r²SCAN predicts that Ca3Ga2Ge4 (C2/m, monoclinic) has a lattice parameter a of 12.02 Å, a b-axis lattice constant of 4.061 Å, a c lattice constant of 8.726 Å, a ρ_calc of 4.576 g/cm^3, an avg. NN distance rNN of 2.683 Å and a β (conventional cell) of 110.4 °.